Calculated properties

At the PBEsol level, Sc₂PAlO₆ (space group R3, #146) (remark: doubtful) shows a direction-averaged hole mass mh (harmonic mean) of 2.276 mₑ.